formula & space group & case & functional & remark & result \\
\hline
hydroxylated monoclinic ZrO2(-111) slab carrying 4.5 bridging OH groups per square nanometer & - & band of the bend of OH bonded to Hf and Zr (mixed with the Hf-O stretch of OH bonded to Hf and Zr; the lower in wavenumber of 2 such; one mode per cell) at the reacting site after the step O-H* + HfCl4 → O-HfCl3* + HCl, supercell cross-section 1.3 nm² & r2SCAN+rVV10 & not checked against measurements; the product may have lower forms & IR intensity per cell with the field normal to the surface 6.2 km/mol \\
beta-Ga2O3 & C2/m & substitutional Al on the Ga site neighboring an O self-interstitial, charge 0, at a 6-fold site of Ga and a 3-fold site of O, C1 symmetry, local vibrational mode: the only one, mainly a stretch of O-O & r2SCAN & - & squared amplitude of the normalized mass-weighted eigenvector on one O atom at a distance of 1.45 Å from the defect O 0.50; fractional contribution of the defect's oxygen atom to the kinetic energy of the mode 0.48 \\
reaction Ru(cod)(CO)3* → Ru(cyclo[CCH2CH2CHCHCH2CH2CH])(CO)3* + H* on Ru(0001) precovered with 7.5 O per nm² & - & 1.59 nm² cell, cod: 1,5-cyclooctadiene & harmonic transition-state theory on RPBE//rev-vdW-DF2 & may be too fast, as any rise to the separated fragments isn't counted & log10 of the reactive sticking probability at 300 °C, assuming no blocking by the layer -15.5 \\
complex of one oxygen vacancy and 2 fluorine atoms near the interface of orthorhombic-phase Hf0.5Zr0.5O2(100) on amorphous Al2O3 & - & 0.7 Å from interface 1 on the amorphous Al2O3 side & HSE06 & one site in one model & total spin moment in charge state +1 1 μB; largest Hirshfeld-projected spin on any one atom, an O atom, charge state +1 0.70 μB \\